Simulation summary

G₀W₀@r2SCAN (with r2SCAN's spin-orbit coupling added) run on CsBrCl2 in R-3m, rhombohedral finished: calculated smallest direct gap from G0W0 with spin-orbit coupling = 5.39 eV, calculated energy difference between the lowest direct and fundamental quasiparticle gaps (G₀W₀ including spin–orbit coupling) = 0.26 eV
G₀W₀@r2SCAN (without spin-orbit coupling, for such light atoms) run on B2O3-II finished: calculated smallest direct gap from G0W0 with spin-orbit coupling = 12.36 eV, calculated energy difference between the lowest direct and fundamental quasiparticle gaps (G₀W₀ including spin–orbit coupling) = 0.27 eV
G₀W₀@r2SCAN (with r2SCAN's spin-orbit coupling added) run on TiGeO4 in I-4, tetragonal finished: calculated smallest direct gap from G0W0 with spin-orbit coupling = 7.66 eV, calculated energy difference between the lowest direct and fundamental quasiparticle gaps (G₀W₀ including spin–orbit coupling) = 0.33 eV
G₀W₀@r2SCAN (with r2SCAN's spin-orbit coupling added) run on tetragonal TlSe in I4/mcm, tetragonal finished: calculated smallest direct gap from G0W0 with spin-orbit coupling = 1.34 eV, calculated energy difference between the lowest direct and fundamental quasiparticle gaps (G₀W₀ including spin–orbit coupling) = 0.42 eV
G₀W₀@r2SCAN (with r2SCAN's spin-orbit coupling added) run on CsLiZnS2 in I-4m2, tetragonal finished: calculated smallest direct gap from G0W0 with spin-orbit coupling = 4.52 eV, calculated energy difference between the lowest direct and fundamental quasiparticle gaps (G₀W₀ including spin–orbit coupling) = 0.00 eV
G₀W₀@r2SCAN (with r2SCAN's spin-orbit coupling added) run on BeGa2Te4 in I-4, tetragonal finished: calculated smallest direct gap from G0W0 with spin-orbit coupling = 1.90 eV, calculated energy difference between the lowest direct and fundamental quasiparticle gaps (G₀W₀ including spin–orbit coupling) = 0.28 eV
G₀W₀@r2SCAN run on LiSi2P3 in Cc, monoclinic finished: calculated smallest direct gap from G0W0 with spin-orbit coupling = 1.74 eV, calculated energy difference between the lowest direct and fundamental quasiparticle gaps (G₀W₀ including spin–orbit coupling) = 0.08 eV
G₀W₀@r2SCAN (with r2SCAN's spin-orbit coupling added) run on CsI2Br in R3m, rhombohedral finished: calculated smallest direct gap from G0W0 with spin-orbit coupling = 3.81 eV, calculated energy difference between the lowest direct and fundamental quasiparticle gaps (G₀W₀ including spin–orbit coupling) = 0.33 eV
G₀W₀@r2SCAN run on Na6MgCH4Cl8 in F-43m, cubic finished: calculated smallest direct gap from G0W0 with spin-orbit coupling = 8.46 eV, calculated energy difference between the lowest direct and fundamental quasiparticle gaps (G₀W₀ including spin–orbit coupling) = 0.04 eV
G₀W₀@r2SCAN (with r2SCAN's spin-orbit coupling added) run on BaAl2TeBr6 in P1 finished: calculated smallest direct gap from G0W0 with spin-orbit coupling = 5.64 eV, calculated energy difference between the lowest direct and fundamental quasiparticle gaps (G₀W₀ including spin–orbit coupling) = 0.02 eV
G₀W₀@r2SCAN (with r2SCAN's spin-orbit coupling added) run on KHBr2 in P4/mbm, tetragonal finished: calculated smallest direct gap from G0W0 with spin-orbit coupling = 7.04 eV, calculated energy difference between the lowest direct and fundamental quasiparticle gaps (G₀W₀ including spin–orbit coupling) = 0.01 eV
G₀W₀@r2SCAN (with r2SCAN's spin-orbit coupling added) run on MgAl2Se4 in Fd-3m, cubic finished: calculated smallest direct gap from G0W0 with spin-orbit coupling = 3.17 eV, calculated energy difference between the lowest direct and fundamental quasiparticle gaps (G₀W₀ including spin–orbit coupling) = 0.02 eV
G₀W₀@r2SCAN run on KB4N4Cl in P3m1, trigonal finished: calculated smallest direct gap from G0W0 with spin-orbit coupling = 7.04 eV, calculated energy difference between the lowest direct and fundamental quasiparticle gaps (G₀W₀ including spin–orbit coupling) = 0.69 eV
G₀W₀@r2SCAN (with r2SCAN's spin-orbit coupling added) run on HfGeTe4 in Pmn2_1, orthorhombic finished: calculated smallest direct gap from G0W0 with spin-orbit coupling = 1.10 eV, calculated energy difference between the lowest direct and fundamental quasiparticle gaps (G₀W₀ including spin–orbit coupling) = 0.06 eV
G₀W₀@r2SCAN (with r2SCAN's spin-orbit coupling added) run on LiSbP2Se6 in R-3, rhombohedral finished: calculated smallest direct gap from G0W0 with spin-orbit coupling = 2.31 eV, calculated energy difference between the lowest direct and fundamental quasiparticle gaps (G₀W₀ including spin–orbit coupling) = 0.11 eV
G₀W₀@r2SCAN (with r2SCAN's spin-orbit coupling added) run on Rb4V2O7 in P-3m1 finished: calculated smallest direct gap from G0W0 with spin-orbit coupling = 6.18 eV, calculated energy difference between the lowest direct and fundamental quasiparticle gaps (G₀W₀ including spin–orbit coupling) = 0.00 eV
G₀W₀@r2SCAN (with r2SCAN's spin-orbit coupling added) run on BaMg(CO3)2 in R-3m finished: calculated smallest direct gap from G0W0 with spin-orbit coupling = 7.76 eV, calculated energy difference between the lowest direct and fundamental quasiparticle gaps (G₀W₀ including spin–orbit coupling) = 0.11 eV
G₀W₀@r2SCAN (with r2SCAN's spin-orbit coupling added) run on Ni2In-type BaH2 finished: calculated smallest direct gap from G0W0 with spin-orbit coupling = 4.58 eV, calculated energy difference between the lowest direct and fundamental quasiparticle gaps (G₀W₀ including spin–orbit coupling) = 0.98 eV
G₀W₀@r2SCAN (with r2SCAN's spin-orbit coupling added) run on defect chalcopyrite HgAl2Te4 finished: calculated smallest direct gap from G0W0 with spin-orbit coupling = 2.05 eV, calculated energy difference between the lowest direct and fundamental quasiparticle gaps (G₀W₀ including spin–orbit coupling) = 0.00 eV
G₀W₀@r2SCAN (with r2SCAN's spin-orbit coupling added) run on K2LiNbO4 in C2/m, monoclinic finished: calculated smallest direct gap from G0W0 with spin-orbit coupling = 6.78 eV, calculated energy difference between the lowest direct and fundamental quasiparticle gaps (G₀W₀ including spin–orbit coupling) = 0.00 eV
G₀W₀@r2SCAN (with r2SCAN's spin-orbit coupling added) run on Tl2Pb2O3 in I213 finished: calculated smallest direct gap from G0W0 with spin-orbit coupling = 3.72 eV, calculated energy difference between the lowest direct and fundamental quasiparticle gaps (G₀W₀ including spin–orbit coupling) = 0.33 eV
G₀W₀@r2SCAN (with r2SCAN's spin-orbit coupling added) run on Tl3ReO5 in I4mm, tetragonal finished: calculated smallest direct gap from G0W0 with spin-orbit coupling = 3.44 eV, calculated energy difference between the lowest direct and fundamental quasiparticle gaps (G₀W₀ including spin–orbit coupling) = 0.35 eV
G₀W₀@r2SCAN (with r2SCAN's spin-orbit coupling added) run on WO2Cl2 in Fmm2, orthorhombic finished: calculated smallest direct gap from G0W0 with spin-orbit coupling = 4.26 eV, calculated energy difference between the lowest direct and fundamental quasiparticle gaps (G₀W₀ including spin–orbit coupling) = 0.20 eV
G₀W₀@r2SCAN (with r2SCAN's spin-orbit coupling added) run on Ba2Zn2As2O in C2/m, monoclinic finished: calculated smallest direct gap from G0W0 with spin-orbit coupling = 1.73 eV, calculated energy difference between the lowest direct and fundamental quasiparticle gaps (G₀W₀ including spin–orbit coupling) = 0.10 eV
G₀W₀@r2SCAN (with r2SCAN's spin-orbit coupling added) run on cubic perovskite CsHgF3 in Pm-3m, cubic finished: calculated smallest direct gap from G0W0 with spin-orbit coupling = 5.81 eV, calculated energy difference between the lowest direct and fundamental quasiparticle gaps (G₀W₀ including spin–orbit coupling) = 2.48 eV
G₀W₀@r2SCAN (with r2SCAN's spin-orbit coupling added) run on Si6IBr in P2/m, monoclinic finished: calculated smallest direct gap from G0W0 with spin-orbit coupling = 1.57 eV, calculated energy difference between the lowest direct and fundamental quasiparticle gaps (G₀W₀ including spin–orbit coupling) = 0.00 eV
G₀W₀@r2SCAN (with r2SCAN's spin-orbit coupling added) run on KGa3 in I-4m2, tetragonal finished: calculated smallest direct gap from G0W0 with spin-orbit coupling = 0.73 eV, calculated energy difference between the lowest direct and fundamental quasiparticle gaps (G₀W₀ including spin–orbit coupling) = 0.13 eV
G₀W₀@r2SCAN (with r2SCAN's spin-orbit coupling added) run on BeAl2Se4 in Fd-3m, cubic finished: calculated smallest direct gap from G0W0 with spin-orbit coupling = 2.73 eV, calculated energy difference between the lowest direct and fundamental quasiparticle gaps (G₀W₀ including spin–orbit coupling) = 0.00 eV
G₀W₀@r2SCAN (with r2SCAN's spin-orbit coupling added) run on Cs2S2 in P6_3/mmc, hexagonal finished: calculated smallest direct gap from G0W0 with spin-orbit coupling = 3.89 eV, calculated energy difference between the lowest direct and fundamental quasiparticle gaps (G₀W₀ including spin–orbit coupling) = 0.00 eV
G₀W₀@r2SCAN (with r2SCAN's spin-orbit coupling added) run on LaMgAsI2 in P3m1, trigonal finished: calculated smallest direct gap from G0W0 with spin-orbit coupling = 3.05 eV, calculated energy difference between the lowest direct and fundamental quasiparticle gaps (G₀W₀ including spin–orbit coupling) = 0.26 eV
G₀W₀@r2SCAN (with r2SCAN's spin-orbit coupling added) run on CsInSbBr7 in Cm finished: calculated smallest direct gap from G0W0 with spin-orbit coupling = 4.59 eV, calculated energy difference between the lowest direct and fundamental quasiparticle gaps (G₀W₀ including spin–orbit coupling) = 0.36 eV
G₀W₀@r2SCAN (with r2SCAN's spin-orbit coupling added) run on Zn2SeCl2 in P-4m2, tetragonal finished: calculated smallest direct gap from G0W0 with spin-orbit coupling = 3.53 eV, calculated energy difference between the lowest direct and fundamental quasiparticle gaps (G₀W₀ including spin–orbit coupling) = 0.00 eV